Computed values

| Crystal | Space group | System | Theory | Remark | Result |
|---|---|---|---|---|---|
| MnAu9Ag2 | P4/mmm | - | PBEsol+DMFT | not the ground state | largest screened d-shell local moment in the paramagnetic phase 3.984 μ_B; maximum equal-time d-shell moment 4.060 μ_B |
| In4Al2P3Sb2As | R3 | - | hybrid DFT (HSE06) | doubtful: it includes the strain energy of another functional's geometry | mixing energy relative to In4Al2P3As3 and In4Al2P3Sb3 in the R3 structure 7.806 meV atom⁻¹ |
| Ba4Ag2Ga | R-3m | neutral silver-on-gallium antisite, periodic cell with 28 atoms | DFT (r2SCAN) | - | mean outward NN displacement Δr around the defect 0.043 Å; maximum host-atom displacement 0.061 Å |
| Hf5TiN5 | C2/m | - | PET-OMAD-S (machine-learned potential) | - | atomic volume 12.0 A^3/atom |
| Nb2NiSi2 | Immm | V substituting for Nb, 12.5% V | DFT (r2SCAN) | - | a 3.617 Å; b 5.023 Å; c lattice constant 7.677 Å; ⟨d⟩ from the doped site to its 15 NNs 2.884 Å; change in cell volume per atom -1.295 % |
| MgLaZn2In | F222 | - | MACE-MPA-0 (machine-learned potential) | - | formation enthalpy -0.36 eV per atom |
| CaMgCu (100) | Pbcm | 5.7 Å thick film | HSEsol | - | density of states within about 0.2 eV of the Fermi energy 0.521 states/eV per atom |
| CaNiAl | - | slab cut parallel to the (010) plane, slab thickness of about 8 Å, indexed in the ordered cell, Ni atoms nearest the surface replaced with Pt | DFT (r2SCAN) | - | work function φ 3.16 eV |
| Hf2V3Pt | R-3m | zinc-on-platinum substitution, site fraction 1/4 | hybrid DFT (HSE06) | - | substitution energy E_sub 2.81 eV |
| Mn2AlSi (110) | P4/mmm | 4.1 Å thick film | r2SCAN+rVV10 | - | work function φ 4.62 eV |
| MgZn3Si4N8 | C2 | - | PET-OMat-S+D3(BJ) (machine-learned potential) | - | formation enthalpy -1.04 eV per atom |
| KLiZnTe2 | I-4m2 | (100) surface, 4.3 Å film | PET-OMat-S (machine-learned potential) | - | surface energy σ 0.20 J/m2 |
| TiFe6Sn6 | P6/mmm | neutral Fe vacancy, 39-atom cell | DFT (r2SCAN) | not the ground state | density of states within about 0.4 eV of the Fermi energy 0.474 states/eV per atom; near-E_F spin polarization -23.86 %; total spin magnetic moment of the cell 43.59 μ_B; maximum atom-resolved spin moment 2.793 μ_B |
| Cs2K3CuBi2 | R3m | - | PET-OMat-S (machine-learned potential) | - | speed of sound (shear waves, polycrystal) 1.113 km s⁻¹; Debye temperature derived from elastic moduli 106.3 K |
| rhombohedral Sb | R-3m | Ni substituting for Sb, 1 in 32 | r2SCAN+rVV10 | - | substitution energy E_sub 1.21 eV |
| Ruddlesden-Popper Ba2ZrO4 | I4/mmm | gallium-on-zirconium substitution, site fraction 1/5 | r2SCAN+D3(BJ)-ATM | - | total spin magnetic moment of the cell 0.991 μ_B; maximum atom-resolved spin moment 0.122 μ_B |
| Sr2CuOsO6 (100) | I4/m | 5.3 Å thick film | HISS | - | net magnetic moment μ 0.10 μ_B/atom |
| CrIr2Rh | I-4m2 | - | MACE-MPA-0 (machine-learned potential) | - | wavenumber of the lowest-lying optical phonon at the Brillouin zone centre (negative if imaginary) 112.0 1/cm |
| Ta3Mo2Rh | Cmmm | - | hybrid DFT (HSE06) | - | calculated band gap E_g 0.00 eV |
| CaAg2Ga2 (100) | P4/nmm | 4.3 Å thick film | hybrid DFT (HSE06) | doubtful | density of states within about 0.2 eV of the Fermi energy 0.527 states/eV per atom |
| Ba8Sn3GeP8 | P1 | - | PET-MAD-S 1.6 (machine-learned potential) | - | shear modulus (VRH average) 20.12 GPa; Young's modulus E in the Hill approximation 51.04 GPa; largest normal-mode wavenumber at the simulation cell's Brillouin-zone center 344.1 1/cm; mixing energy relative to Ba2GeP2 and Ba2SnP2 in the P21/c structure 5.008 meV atom⁻¹; VRH Poisson's ratio 0.268; aggregate compressional wave velocity V_P 3.683 km s⁻¹ |
| Zr4NbAu3 | P4/mmm | - | r2SCAN+SOC | - | density of states within about 0.4 eV of the Fermi energy 1.041 states/eV per atom |
| In2Ga4As5Sb | Pm | neutral arsenic-on-gallium antisite (site 2 of 4), periodic cell with 24 atoms | DFT (r2SCAN) | - | calculated HOMO-LUMO energy gap ΔE_HL 0.000 eV |
| Hf2FeCoNi5 | P-1 | - | MACE-MPA-0 (machine-learned potential) | - | shear modulus (VRH average) 72.81 GPa; Young's modulus E in the Hill approximation 191.7 GPa; largest normal-mode wavenumber at the simulation cell's Brillouin-zone center 318.3 1/cm; mixing energy relative to Hf2FeCo6 and Hf2FeNi6 in the C2/m structure -5.532 meV atom⁻¹; VRH Poisson's ratio 0.317; aggregate compressional wave velocity V_P 4.998 km s⁻¹ |
| Cd4ZrTiO8 | P2221 | - | DFT (r2SCAN) | - | formation enthalpy -2.23 eV per atom |
| Ga5P4As | I-4m2 | (100) surface, 5.8 Å film | hybrid DFT (HSE06) | - | surface energy σ 0.87 J/m2 |
| Sr6S5Se (010) | C2/m | 6.4 Å thick film | hybrid DFT (HSE06) | - | calculated E_g (direct) 2.120 eV |
| MgY3Cu8 | Cm | neutral vacant copper site (site 1 of 4), periodic cell with 36 atoms | DFT (PBEsol) | - | density of states within about 0.4 eV of the Fermi energy 0.621 states/eV per atom |
| Ti2Mo8Ge3Si3 | P1 | neutral vacant germanium site (next to 2 Ge and 8 Mo), supercell size: 32 atoms, reference: pure elements | TM | doubtful: it includes the strain energy of another functional's geometry | ΔE_f 1.45 eV |
| ZnSe (11-20) | R3m | 6.0 Å thick film | DFT (r2SCAN) | - | avg. NN distance r_NN 2.395 Å; film thickness measured between the outermost atomic centers 4.314 Å; shortest interatomic distance d_min 2.368 Å |
| NbV2Mo3Si2 | C2 | - | DFT (PBEsol) | - | atomic volume 14.0 A^3/atom |
| MgS (101) | P42/mnm | 10.5 Å thick film | DFT (r2SCAN) | - | calculated E_g (direct) 3.708 eV |